Calculated properties

P21/c XeF4(11-1) on P2/c MgWO4(11-1) was studied in r2SCAN+rVV10 with HSE06 band edges, where its valence offset (film less substrate) equals -1.48 eV and its conduction offset (film less substrate) equals -1.64 eV.